DFT (PBEsol) gives monoclinic zinc nitride ZnN₆ [C2, monoclinic] (at p = 4 GPa) a strong-absorption edge at α = 10 × 10⁴ cm⁻¹ of 3.595 eV, a R(589 nm) of 15.99 %, an index of refraction at 589 nm of 2.332, a 589 nm extinction coefficient of 0.000, an index of refraction at 193 nm of 0.906 and a 193 nm extinction coefficient of 1.834. Experiment gives TiO2 (anatase, I41/amd) a refractive index of 2.52 (mean index). GW (G0W0@PBEsol) gives pyrite TiO₂ a strong-absorption edge at α = 10 × 10⁴ cm⁻¹ of 3.516 eV, a R(589 nm) of 23.50 %, an index of refraction at 589 nm of 2.882, a 589 nm extinction coefficient of 0.000, an index of refraction at 193 nm of 2.094 and a 193 nm extinction coefficient of 1.175. DFT (PBEsol) predicts that tetragonal Bi₂VAsO₈ [I-4, tetragonal] (lattice parameters set to Y₂VAsO₈ values) has a strong-absorption edge at α = 10 × 10⁴ cm⁻¹ of 2.246 eV, a R(589 nm) of 28.22 %, an index of refraction at 589 nm of 3.258, a 589 nm extinction coefficient of 0.157, an index of refraction at 193 nm of 2.558 and a 193 nm extinction coefficient of 1.404. DFT (PBEsol) predicts that wurtzite-stannite Cu₂ZnSiS₄ (uniaxially strained by +1.5% along [001], zero transverse strain) has a strong-absorption edge at α = 10 × 10⁴ cm⁻¹ of 2.779 eV, a R(589 nm) of 27.43 %, an index of refraction at 589 nm of 3.194, a 589 nm extinction coefficient of 0.129, an index of refraction at 193 nm of 2.406 and a 193 nm extinction coefficient of 1.904. r2SCAN meta-GGA gives orthorhombic Pb₂Cd₂S₃Se [Pmm2, orthorhombic] a strong-absorption edge at α = 10 × 10⁴ cm⁻¹ of 2.420 eV, a R(589 nm) of 26.29 %, an index of refraction at 589 nm of 3.093, a 589 nm extinction coefficient of 0.180, an index of refraction at 193 nm of 1.508 and a 193 nm extinction coefficient of 1.859. DFT-LDA predicts that K2Au2ZrTe4 [C222] has a strong-absorption edge at α = 10 × 10⁴ cm⁻¹ of 1.448 eV, a R(589 nm) of 37.62 %, an index of refraction at 589 nm of 3.155, a 589 nm extinction coefficient of 1.722, an index of refraction at 193 nm of 1.495 and a 193 nm extinction coefficient of 1.839. HSE06 hybrid DFT gives rhombohedral Ag₂HfSO₆ [R3, rhombohedral] a strong-absorption edge at α = 10 × 10⁴ cm⁻¹ of 4.713 eV, a R(589 nm) of 10.27 %, an index of refraction at 589 nm of 1.944, a 589 nm extinction coefficient of 0.000, an index of refraction at 193 nm of 2.174 and a 193 nm extinction coefficient of 0.412. r2SCAN meta-GGA gives orthorhombic Mg₃HgSe₂Te₂ [Amm2, orthorhombic] a strong-absorption edge at α = 10 × 10⁴ cm⁻¹ of 2.431 eV, a R(589 nm) of 22.15 %, an index of refraction at 589 nm of 2.754, a 589 nm extinction coefficient of 0.241, an index of refraction at 193 nm of 2.121 and a 193 nm extinction coefficient of 1.825. HSE06 hybrid DFT gives monoclinic K₄NaLiB₂P₄ [Cm, monoclinic] (at p = 3 GPa) a strong-absorption edge at α = 10 × 10⁴ cm⁻¹ of 3.000 eV, a R(589 nm) of 18.38 %, an index of refraction at 589 nm of 2.501, a 589 nm extinction coefficient of 0.000, an index of refraction at 193 nm of 1.906 and a 193 nm extinction coefficient of 1.220. r²SCAN+D3(BJ) gives monoclinic As₄Se₂S₃ [C2/c, monoclinic] (under uniaxial strain of -3.6% in the [100] direction) a strong-absorption edge at α = 10 × 10⁴ cm⁻¹ of 1.860 eV, a R(589 nm) of 36.27 %, an index of refraction at 589 nm of 3.797, an index of refraction at 193 nm of 1.952 and a 193 nm extinction coefficient of 1.806. DFT (PBEsol) predicts that Sc2AlNbO7 [C2/m] (C2/m order with 100% unlike pairs) has a strong-absorption edge at α = 10 × 10⁴ cm⁻¹ of 4.319 eV, a R(589 nm) of 13.39 %, an index of refraction at 589 nm of 2.154, a 589 nm extinction coefficient of 0.000, an index of refraction at 193 nm of 2.196 and a 193 nm extinction coefficient of 1.028. In experiments on unstrained KNbO3 (amorphous), the refractive index is 2.119 (barrier layer amorphised by He ion implantation, waveguide mode profiling). HSE06 hybrid DFT gives cubic perovskite KNbO₃ (under uniaxial strain of +1% in the [001] direction) a strong-absorption edge at α = 10 × 10⁴ cm⁻¹ of 3.700 eV, a R(589 nm) of 15.16 %, an index of refraction at 589 nm of 2.275, a 589 nm extinction coefficient of 0.000 and an index of refraction at 193 nm of 2.142. v2-sregTM gives orthorhombic cadmium mercury sulfide Cd₃HgS₄ [Amm2, orthorhombic] a strong-absorption edge at α = 10 × 10⁴ cm⁻¹ of 2.459 eV, a R(589 nm) of 20.84 %, an index of refraction at 589 nm of 2.638, a 589 nm extinction coefficient of 0.308, an index of refraction at 193 nm of 2.212 and a 193 nm extinction coefficient of 1.493. r2SCAN meta-GGA gives Ruddlesden-Popper Ba₂ZrO₄ [I4/mmm, tetragonal] (under uniaxial strain of +3% in the [001] direction) a strong-absorption edge at α = 10 × 10⁴ cm⁻¹ of 4.619 eV, a R(589 nm) of 12.69 %, an index of refraction at 589 nm of 2.107, a 589 nm extinction coefficient of 0.000, an index of refraction at 193 nm of 2.326 and a 193 nm extinction coefficient of 1.030. r2SCAN meta-GGA predicts that rhombohedral sodium cadmium fluoride NaCdF₃ [R3c, rhombohedral] (under uniaxial strain of +2% in the [11-20] direction) has a strong-absorption edge at α = 10 × 10⁴ cm⁻¹ of 5.588 eV, a R(589 nm) of 3.437 %, an index of refraction at 589 nm of 1.455, a 589 nm extinction coefficient of 0.000, an index of refraction at 193 nm of 1.613 and a 193 nm extinction coefficient of 0.264. r²SCAN+D4 predicts that monoclinic As₂SSe₂ [C2/m, monoclinic] (at p = 1 GPa) (remark: doubtful) has a strong-absorption edge at α = 10 × 10⁴ cm⁻¹ of 1.247 eV. In the lab, SeO2 (P42/mbc) shows a refractive index of 1.76 (at 589 nm). r²SCAN+D3(BJ) predicts that tetragonal SeO₂ [P4₂/mbc, tetragonal] has a strong-absorption edge at α = 10 × 10⁴ cm⁻¹ of 4.395 eV, a R(589 nm) of 13.25 %, an index of refraction at 589 nm of 2.145, a 589 nm extinction coefficient of 0.000, an index of refraction at 193 nm of 1.896 and a 193 nm extinction coefficient of 1.274. SCAN+rVV10 predicts that CsMgIrCl6 [P312] has a strong-absorption edge at α = 10 × 10⁴ cm⁻¹ of 4.533 eV, a R(589 nm) of 9.446 %, an index of refraction at 589 nm of 1.887, a 589 nm extinction coefficient of 0.000, an index of refraction at 193 nm of 2.486 and a 193 nm extinction coefficient of 0.870. r2SCAN meta-GGA gives rhombohedral ScSiO [R-3m, rhombohedral] (lattice parameters set to YSiO values) a strong-absorption edge at α = 10 × 10⁴ cm⁻¹ of 1.395 eV, a R(589 nm) of 37.20 %, an index of refraction at 589 nm of 3.773, a 589 nm extinction coefficient of 1.118, an index of refraction at 193 nm of 1.764 and a 193 nm extinction coefficient of 1.833. As measured, unstrained SiC (phase not stated) has a refractive index of 2.68. HSE06 hybrid DFT predicts that 8H-SiC (under +1.8% shear between [11-20] and [1-100]) has a strong-absorption edge at α = 10 × 10⁴ cm⁻¹ of 5.692 eV, a R(589 nm) of 18.44 %, an index of refraction at 589 nm of 2.505, a 589 nm extinction coefficient of 0.000, an index of refraction at 193 nm of 3.581 and a 193 nm extinction coefficient of 0.490. DFT (PBEsol) gives Sr4CaSnS6 [C2/m] a strong-absorption edge at α = 10 × 10⁴ cm⁻¹ of 2.964 eV, a R(589 nm) of 23.14 %, an index of refraction at 589 nm of 2.854, a 589 nm extinction coefficient of 0.003, an index of refraction at 193 nm of 1.877 and a 193 nm extinction coefficient of 1.542. TASK gives tetragonal In₄Al₂Sb₃As₃ [P-4m2, tetragonal] (ε_biax = +2.4% in the (001) plane) a strong-absorption edge at α = 10 × 10⁴ cm⁻¹ of 2.100 eV, a R(589 nm) of 32.01 %, an index of refraction at 193 nm of 1.358 and a 193 nm extinction coefficient of 2.415. HSE06 hybrid DFT predicts that orthorhombic Ca₄TeSF₄ [Cmmm, orthorhombic] (uniaxially strained by +2.4% along [010], zero transverse strain) has a strong-absorption edge at α = 10 × 10⁴ cm⁻¹ of 3.985 eV, a R(589 nm) of 12.65 %, an index of refraction at 589 nm of 2.104, a 589 nm extinction coefficient of 0.000, an index of refraction at 193 nm of 2.110 and a 193 nm extinction coefficient of 1.851. Measurements on Kr (solid, Fm-3m) find a refractive index of 1.367 (at 589 nm, 67 K). r²SCAN+D3(BJ) predicts that rhombohedral Kr [R-3m, rhombohedral] has a strong-absorption edge at α = 10 × 10⁴ cm⁻¹ of 8.734 eV, a R(589 nm) of 3.396 %, an index of refraction at 589 nm of 1.452, a 589 nm extinction coefficient of 0.000, an index of refraction at 193 nm of 1.564 and a 193 nm extinction coefficient of 0.000.